First-principles data

[r2SCAN meta-GGA] Ti3TaC4 (R-3m): mean atomic volume = 10 Å^3/atom
[RPBE] Ni3Sb5 (Cmc21), (010) surface, slab: large: RPBE-calculated hydrogen adsorption energy ΔE_H* = 0.24 eV, E_ads of CO (RPBE) = -0.61 eV, H adsorption energy minus CO adsorption energy (RPBE) = 0.85 eV
[r2SCAN+rVV10] Sb4Se3S3 (P21/m): ΔE_f = -0.3 eV per atom
[r2SCAN meta-GGA] RbKMgSnS4 (I222): mean atomic volume = 26 Å^3/atom
[r2SCAN meta-GGA] Ga4 O9 Rh2 (#165): crystal density = 6.94 g cm⁻³, formation energy with respect to competing phases = 54 meV per atom, E_coh = 4.79 eV per atom
[r2SCAN meta-GGA] TaMo2Te4 (P-1), (010) surface: work function = 4.9 eV
[r2SCAN meta-GGA] NaLaTa2O7 (P4122): crystal density = 7.21 g cm⁻³, formation energy with respect to competing phases = 25 meV per atom, E_coh = 6.92 eV per atom
[band alignment (HSE06, as a correction to r2SCAN)] H-type lanthanum pyrosilicate, (001) face, against: SiC (remark: from the mean of two faces 0.5 eV apart; about 0.9 eV more on a face of like energy): HSE06 valence band offset (hole barrier) from cubic SiC = 0.60 eV, lowest carrier injection barrier from cubic-phase SiC calculated with HSE06 for the lowest-energy facet = 0.60 eV